Computed values

| Crystal | Space group | System | Method | Remark | Result |
|---|---|---|---|---|---|
| ordered GeS₀.₂₅Se₀.₇₅ | Pm | uniaxial strain ε = -2.25% along [010] | rev-vdW-DF2 | - | volume per atom 22.8 Å³/atom |
| In₂AlAs₂Sb | Imm2 | +2.4% biaxial strain in (010), no Poisson relaxation | HSE06 | - | calculated smallest direct gap 0.599 eV |
| Al₂MnNi | P4/mmm | -3% (100) biaxial strain | PBE | - | average DOS within approximately ±0.2 eV of the Fermi level 0.470 states/eV per atom; ⟨v_F⟩ 4.343 10⁵ m/s; spin polarisation in the vicinity of the Fermi level -19.10 %; maximum spin magnetic moment on a single atom 2.115 μB; strain energy per atom 18.56 meV per atom; average in-plane normal stress (+ tensile, − compressive) -7.531 GPa |
| NiIrCo | P3m1 | - | PBE | doubtful | calculated band-gap energy 0.00 eV |